crystal, case, functional, remark, result
wurtzite CoO(0001) with 5.7 bridging OH per nm² (a model of cobalt's native oxide), "reaction Ru(cymene)(chd) → Ru(cymene)* + chd (Ru(cymene)(chd) = (1,3-cyclohexadiene)(p-cymene)ruthenium), 1.40 nm² cell", rev-vdW-DF2//r²SCAN+rVV10, not checked against measurements; its electronic state is in doubt; this method nearly closes the oxide's gap, reaction energy from the separated reactants to the separated products 0.36 eV; product desorption energy 0.55 eV
bare noncrystalline HfO2, "tricarbonyl(trimethylenemethane)ruthenium adsorbed on a full inhibitor layer of aniline (bound by aniline → C6H6N* + H*; 1.7 per nm²), 1.19 nm² surface unit cell", transition-state theory on HSE06-D3(BJ)//r²SCAN+rVV10, not checked against measurements; one patch of a glass that a learned potential made; with estimated vibrations, "activation energy of non-dissociative desorption at 250 °C (Arrhenius) 0.79 eV; 150 °C rate constant for desorption as the intact molecule, as log10(k/s⁻¹) 8.1; 250 °C rate constant for desorption as the intact molecule, as log10(k/s⁻¹) 9.9; 350 °C rate constant for desorption as the intact molecule, as log10(k/s⁻¹) 11.1"